{"formula": "amorphous HfO2 with 6.7 OH per nm²", "case": "reaction [C6H4N3]* + Hf(NMe2)4 → NMe2* + [C6H4N3]Hf(NMe2)3* (Hf(NMe2)4 = tetrakis(dimethylamido)hafnium) at a full inhibitor layer of benzotriazole (bound by benzotriazole + OH* → C6H4N3* + H2O; 4.2 per nm²), 1.19 nm² cell", "xc": "HSE06-D3(BJ)//r2SCAN+rVV10", "remark": "not checked against measurements; a product has no bond to the surface, and might desorb; one patch of a glass that a learned potential made", "E(adsorbed products) − E(separated reactants) [eV]": -0.63}
{"formula": "bare TiN(100) surface", "case": "reaction MoCl5 → MoCl4* + Cl* at a full inhibitor layer of imidazole (bound by imidazole → C3H3N2* + ½ H2; 3.9 per nm²), lateral cell area: 1.78 nm²", "xc": "rev-vdW-DF2//r2SCAN+rVV10", "remark": "not checked against measurements; other bonds change too", "E(adsorbed products) − E(separated reactants) [eV]": -1.85}
{"formula": "clean Ru(0001)", "case": "reaction Hf(NMe2)4 → Hf(NMe2)3* + NMe2* (Hf(NMe2)4 = tetrakis(dimethylamido)hafnium) at a full inhibitor layer of pentanenitrile (bound by BuCN → C5H8N* + ½ H2; 2.5 per nm²), lateral cell area: 1.57 nm²", "xc": "r2SCAN+rVV10", "remark": "not checked against measurements; the inhibitors move aside, over an unknown barrier", "E(adsorbed products) − E(separated reactants) [eV]": 0.19}
{"formula": "clean W(110)", "case": "reaction C2H6Si* → CH3* + CH3Si* at a full inhibitor layer of dichlorodimethylsilane (bound by SiMe2Cl2 → SiC2H6* + 2 Cl*; 2.0 per nm²), lateral cell area: 1.48 nm²", "xc": "optB88-vdW//r2SCAN+rVV10", "remark": "r2SCAN+rVV10 missed its lab check on layers' densities and losses; other bonds change too; the products may lie far above their lowest places", "reaction energy ΔE, products in the adsorbed state [eV]": -0.06}
{"formula": "clean Cu(100)", "case": "reaction MoCl5 → MoCl4* + Cl* at a full inhibitor layer of butanethiol (bound by BuSH → C4H9S* + ½ H2; 5.9 per nm²), less one molecule per cell,, lateral cell area: 1.01 nm²", "xc": "r2SCAN+rVV10", "remark": "not checked against measurements; includes a rearrangement of the surface; the inhibitors move aside, over an unknown barrier; the reference layer relaxed to a lower form", "E(adsorbed products) − E(separated reactants) [eV]": -2.26}
{"formula": "non-crystalline SiO2 with 4.1 surface OH groups per square nanometer", "case": "reaction O-[C3H9Si]* + Ta(NtBu)(NMe2)3 → O-Ta(NtBu)(NMe2)2* + [C3H9Si]NMe2 (Ta(NtBu)(NMe2)3 = (tert-butylimido)tris(dimethylamido)tantalum) at a full inhibitor layer of (dimethylamino)trimethylsilane (bound by SiMe3(NMe2) + H* → SiC3H9* + C2H7N; 2.8 per nm²), less one molecule per cell,, lateral cell area: 1.45 nm²", "xc": "optB88-vdW//r2SCAN+rVV10", "remark": "not checked against measurements; one patch of a glass that a learned potential made; the slab has a lower form", "E(adsorbed products) − E(separated reactants) [eV]": 0.49, "overall reaction energy, separated reactants to separated products [eV]": 0.14}